Crystal  Symmetry  System  Method  d_min(P–O) at the defect [angstrom]  net integrated spin magnetization [μ_B]
alpha-Al2O3  R-3c  P on Al's site, charge -4, C1 symmetry  r²SCAN  1.809  0